YSc3BiTe3 (Amm2)
functional: r²SCAN
N(E) within ~0.4 eV of EF: 0.678 states/eV per atom
Voigt–Reuss–Hill shear modulus: 33.32 GPa
VRH Young's modulus: 85.22 GPa
ΔH_mix relative to Sc4BiTe3 (Cmmm) and Y4BiTe3 (Cmmm): 10.22 meV/atom
VRH Poisson's ratio: 0.279
vL (polycrystal): 4.160 km/s

Ga5N4As (R3m), neutral O interstitial defect (O_i), 30-atom cell, from the pure elements
functional: SOGGA
remark: doubtful: it includes the strain energy of another functional's geometry
ΔEf: -1.86 eV

Cd4ZnS5 (Imm2), (010) surface, 10.2 Å film
functional: r²SCAN
CBM depth below vacuum: 4.11 eV

SnZnGe2O6 (R3), neutral F interstitial defect (F_i), 40-atom cell
functional: LDA
N(E) within ~0.4 eV of EF: 0.050 states/eV per atom

La2Y2Ge2O (I4/mmm)
functional: PBEsol
bulk modulus: 81 GPa

Ni4MnFe3 (I4/mmm)
functional: PBEsol
Voigt–Reuss–Hill shear modulus: 104.9 GPa
VRH Young's modulus: 267.4 GPa
highest Γ-point phonon frequency of the simulation cell: 319.4 1/cm
VRH Poisson's ratio: 0.275
vL (polycrystal): 6.184 km/s
vt (polycrystal): 3.446 km/s

La4HfAs5 (I4), (100) slab, 14.1 Å film
functional: r²SCAN
E_surf: 0.92 J/m²

HfZr2STe5 (Cm)
functional: optB88-vdW
remark: doubtful: it includes the strain energy of another functional's geometry
enthalpy of formation: -1.05 eV/atom

SrMgSn (Pnma), (001) slab, 4.4 Å film
functional: PBEsol
E_surf: 0.66 J/m²

FeCuAl (P4/nmm)
functional: HSE06
calculated E_gap: 0.00 eV

YNiO3 (R-3c), neutral missing Y atom (VY), 40-atom cell
functional: SOGGA
remark: doubtful
spin polarisation near the Fermi level: -0.13 %

PdPtGe (P4/nmm), (100) slab, 5.7 Å film
functional: PBEsol
workfunction: 4.89 eV

HfWSi2C4 (P3m1), Al-on-Si substitution (AlSi) (site 1 of 2), 1 in 8
functional: r²SCAN+SOC
N(E) within ~0.4 eV of EF: 0.313 states/eV per atom

wurtzite GaN (P6_3mc), Ni-on-Ga substitution (NiGa), 1 in 18
functional: PBEsol
calculated occupied-unoccupied gap: 0.576 eV

Cd3Hg9S10Se2 (Pm)
functional: PET-OMAD-S (machine-learned potential)
enthalpy of formation: -0.29 eV/atom

Hf2ZnC (R-3m), (11-20) surface, 8.1 Å film
functional: r²SCAN+D3(BJ)
E_surf: 2.71 J/m²

ScPt2Zn3 (P6/mmm)
functional: r²SCAN
cell length a: 5.109 Å
unit-cell edge length c: 4.275 Å

Nb7Ir6 (R-3m)
functional: r²SCAN+rVV10
enthalpy of formation: -0.53 eV/atom

In4Al4P5Sb3 (Pm), neutral Al vacancy (site 1 of 4), 64-atom cell
functional: r²SCAN
mean radial displacement of the defect's first coordination shell (positive outward): -0.145 Å
greatest distance moved by any host atom: 0.599 Å

In2Ga3P2Sb3 (Cm), neutral P vacancy (next to 3 Ga and 1 In), 30-atom cell, from the pure elements
functional: r²SCAN+D3(BJ)+SOC
remark: doubtful
ΔEf: 2.46 eV

MgVCo2 (P4/mmm), neutral Co-on-V antisite, 32-atom cell, from the pure elements
functional: PET-OMat-S (machine-learned potential)
ΔEf: 0.88 eV

WTi5C4Si2 (P3m1), neutral missing Si atom (VSi) (next to 3 Ti and 3 W), 48-atom cell
functional: HISS
N(E) within ~0.4 eV of EF: 0.281 states/eV per atom

MgZn2O3 (P-3m1), neutral missing Mg atom (VMg), 48-atom cell
functional: r²SCAN
mean radial displacement of the defect's first coordination shell (positive outward): 0.138 Å
greatest distance moved by any host atom: 0.171 Å

InB4P5 (Imm2)
functional: r²SCAN+SOC
N(E) within ~0.4 eV of EF: 0.052 states/eV per atom

Ca3Pt2Ga9 (C2/m), neutral missing Ga atom (VGa) (5-fold site), 28-atom cell
functional: optPBE-vdW
N(E) within ~0.4 eV of EF: 0.356 states/eV per atom

TiNiSi (P-62m), neutral Ni vacancy, 27-atom cell, from the pure elements
functional: LDA
remark: doubtful: it includes the strain energy of another functional's geometry
ΔEf: 2.74 eV

TiRu2Ge, (110) film, about 8 Å thick, with Pb for the outermost Ge
functional: r²SCAN
workfunction: 4.11 eV

NaLiSeO4 (I-4)
functional: TASK
calculated minimum direct energy gap: 6.571 eV

AgIn2Te3I (Cm), (010) slab, 4.4 Å film
functional: PBEsol
VBM depth below vacuum: 5.03 eV

ScPd2Ag (P4/mmm), neutral Pd-on-Ag antisite defect (PdAg), 32-atom cell
functional: r²SCAN
mean radial displacement of the defect's first coordination shell (positive outward): -0.024 Å
greatest distance moved by any host atom: 0.080 Å

Hf4PdCu (Cmmm), Fe-on-Cu substitution (FeCu), 1 in 6
functional: MS-PBEl
remark: doubtful: it includes the strain energy of another functional's geometry
energy of substitution: 0.35 eV

TiTaMo2 (P4mm)
functional: r²SCAN
cell length a: 3.157 Å
unit-cell edge length c: 6.561 Å
crystal density: 10.68 g/cc
average distance from each atom to its closest neighbor: 2.733 Å
minimum nearest-neighbour distance: 2.690 Å